{"formula": "bcc W(100) with 16.2 O atoms per nm², deposited at random and annealed", "case": "mean of 2 samples, 161 Å² surface cell", "xc": "DFT-r2SCAN", "remark": "not checked against measurements; the bare face reconstructs in this cell", "fraction of reflected electrons that keep their in-plane wavevector": 0.41, "fraction of electrons reflected into another band": 0.35}
{"formula": "gas-phase dissociative ionization e⁻ + 1-C4F8 → C2F5⁺ + C2F3 + 2 e⁻", "case": "parent molecule: octafluoro-1-butene", "xc": "r2SCAN-D4//ωB97X-D3(BJ)", "thermochemical threshold energy at 0 K [eV]": 13.54}
{"formula": "3C-SiC", "sg": "F-43m", "case": "La on Si's site, neutral, 1 unpaired electron", "xc": "DFT-r2SCAN", "on-site force constant of La (softest direction) [eV/Å²]": 15.4, "on-site force constant of La (intermediate direction) [eV/Å²]": 15.4, "on-site force constant of La (stiffest direction) [eV/Å²]": 20.4}
{"formula": "dissociation of SiBr2I2* into SiBr2I* and I* on Si-terminated hexagonal MoSi2(10-11)", "xc": "harmonic transition-state theory on RPBE//rev-vdW-DF2", "remark": "the surface itself rearranges; no saddle, as the path falls straight to the products", "log10 of the backward rate constant in s⁻¹ (300 °C, per site at unit coverages)": 2.9, "log10 of the reaction probability per collision from the gas (300 °C)": -11.3}
{"formula": "amorphous In-Ga-Zn oxide (In:Ga:Zn = 3:1:1)", "case": "O atom (bonded to 2 In and 1 Ga; 2.65 Å from the defect) at interstitial H (charge -1; as H on metal; nearest metals In at 1.8 Å, Ga at 1.8 Å, In at 3.1 Å, Ga at 3.1 Å and In at 3.4 Å)", "xc": "DFT-r2SCAN", "remark": "such values missed their lab check; a learned potential made the glass; usually not the lowest form at this charge", "quadrupole coupling C_Q of ¹⁷O [MHz]": 4.98, "field-gradient asymmetry η": 0.42}
{"formula": "gaseous WF5", "case": "name: tungsten pentafluoride", "xc": "PBE0-D3(BJ)//ωB97X-D3(BJ)", "remark": "not checked against measurements", "vertical ionization energy [eV]": 9.57, "adiabatic ionization energy [eV]": 9.01, "vertical electron affinity [eV]": 1.56, "adiabatic electron affinity [eV]": 2.24, "anion vertical detachment energy [eV]": 3.16}
{"formula": "gaseous TaOI2", "case": "name: diiodooxotantalum", "xc": "ωB97M-V//ωB97X-D3(BJ)", "remark": "not checked against measurements; a ground state's spin is unsure; probably a little low, as the bonds to iodine come out too short", "anion vertical detachment energy [eV]": 2.19}
{"formula": "gallium zinc oxide (amorphous, 1 Ga per 5 Zn)", "case": "Zn atom (neighbours O at 1.82, 1.89 and 1.89 Å; nearest metal Zn at 2.71 Å; 2.44 Å from the defect) at an O vacancy (charge +2; the missing O was bonded to 4 Zn; nearest metals Zn at 2.1 Å, Zn at 2.3 Å, Zn at 2.3 Å, Zn at 2.4 Å and Zn at 2.9 Å)", "xc": "HSE06 ΔSCF on r2SCAN geometries", "remark": "not checked against measurements; a learned potential made the glass; without the cell's charged background, about 0.2 eV higher per unit of positive charge", "core-level Zn 2p binding-energy shift (relative to its element's mean in the defect-free film) [eV]": 0.81}
{"formula": "amorphous In-Ga-Zn oxide (In:Ga:Zn = 4:2:3)", "case": "In atom (bonded to 5 O; to 6 O without the defect; 3.88 Å from the defect) at an O vacancy holding one H (charge +1; as H on metal; the missing O was bonded to 1 In, 1 Ga and 1 Zn; nearest metals Ga at 2.0 Å, Zn at 2.0 Å, In at 2.2 Å, In at 3.2 Å and In at 3.3 Å)", "xc": "LAK on r2SCAN geometries", "remark": "such values missed their lab check, which had only other elements; a learned potential made the glass; includes a lasting rearrangement of the glass", "quadrupole coupling C_Q of ¹¹⁵In [MHz]": 112}
{"formula": "amorphous ZrSi", "case": "melt-quenched, atoms at rest", "xc": "LDA + Kubo-Greenwood on PBEsol geometries", "remark": "the same calculation in r2SCAN missed its lab check on glasses; a learned potential made the glass", "residual resistivity [μΩ cm]": 199}
{"formula": "gadolinium-doped wurtzite AlN (16.7% of cation sites)", "case": "(0001) growth plane, +1% biaxial strain, one quasi-random Al40Gd8N48 simulation cell, free of domain walls", "xc": "DFT (LDA)", "remark": "not checked against measurements", "elastic constant C11 [GPa]": 296, "elastic constant C12 [GPa]": 130, "elastic constant C13 [GPa]": 118, "elastic constant C33 [GPa]": 272, "elastic constant C44 [GPa]": 93}
{"formula": "aniline adsorbed on bare anatase TiO2(101)", "case": "molecular adsorption, coverage 0.86 nm⁻²", "xc": "RPBE-D3//r2SCAN+rVV10", "adsorption energy (negative if bound) [eV]": -1.33}
{"formula": "PtAl", "sg": "P213", "case": "free-standing 0.56 nm thick (111) film, 8 atomic layers, unlike faces with the top one Pt-terminated and cut 0.87 Å above the next Al layer, 300 K, current along [10-1]", "xc": "RPBE on rescaled r2SCAN geometries", "remark": "not checked against measurements", "ballistic conductance per width (Fermi level shifted by -0.2 eV) [G₀/nm]": 3.43, "ballistic conductance per width (Fermi level shifted by -0.1 eV) [G₀/nm]": 3.74, "ballistic conductance per width (Fermi level shifted by +0.1 eV) [G₀/nm]": 2.43, "ballistic conductance per width (Fermi level shifted by +0.2 eV) [G₀/nm]": 2.58}
{"formula": "reactant complex of the gas-phase reaction Al(CH3CH(CH3)O)(CH3)2 + SiH3NHSiH3 → Al(N(SiH3)2)(CH3)2 + CH3CH(CH3)OH", "case": "singlet; second reactant: a molecular model of an imide bridge; surface modeled: silicon nitride", "xc": "ωB97X-D3(BJ)", "entropy at 298 K and 1 bar relative to the separated reactants [J/(mol K)]": -212.7, "total Hirshfeld charge on the first reactant's atoms [e]": -0.26}
{"formula": "gas-phase ion-pair formation e⁻ + WOF4(OMe2) → WOF4⁻ + Me2O⁺ + e⁻", "xc": "B2GP-PLYP-D3(BJ)//ωB97X-D3(BJ)", "remark": "not checked against measurements", "thermochemical threshold energy at 0 K [eV]": 8.51}
{"formula": "glassy Ta2O5", "case": "reaction Ta-O + NH3 → Ta-NH2 + H-O of one molecule with one Ta-O bond, single 2.04 Å bond picked for low TS energy, attacked Ta 6-fold coordinated by O, leaving O 2-fold coordinated by Ta, bond angle at that O 159°", "xc": "PBE0-D3(BJ) on r2SCAN+rVV10 geometries", "remark": "a learned potential made the glass", "computed gap of the cell at Γ (before the molecule comes) [eV]": 5.48, "computed gap of the cell at Γ (with the molecule beside it, before it reacts) [eV]": 5.60}